First-principles data

compound  space group  case  functional  remark  result
Ag1 Au3 Bi4 Cs8  No. 12  -  PBEsol  -  formation energy -0.40 eV per atom
Sc2ZnN  Cmcm  (001) surface, 4.4 Å film  r2SCAN  -  surface energy 1.42 J/m²
O4 Sc1 Ta1  No. 31  (010) face, 12.6 Å thin film  HSE06  -  surface energy 0.90 J/m²
Ba2 Cr2 O8 Sr1  No. 160  neutral vacant Cr site (site 1 of 2), periodic cell with 26 atoms  r2SCAN  -  mean outward shift of the defect site's first shell of neighbours 0.386 Å; largest shift of a host atom 0.399 Å
Ba4 Mg3 Zn1  No. 123  -  r2SCAN  -  density of states within about 0.4 eV of the Fermi level 0.898 states/eV per atom
Ge1 Hf2  No. 140  Hf-site Ir, 1/16 substitution  HSE06  -  density of states within about 0.4 eV of the Fermi level 0.383 states/eV per atom
Mo1 Nb6 Sn1  No. 200  neutral Nb on the Mo site, 32-atom simulation cell, with respect to the elemental phases  HSE06  doubtful: it includes the strain energy of another functional's geometry  formation energy -0.06 eV
Ge2O3  -  sheet  HSEsol  -  ionization energy 6.65 eV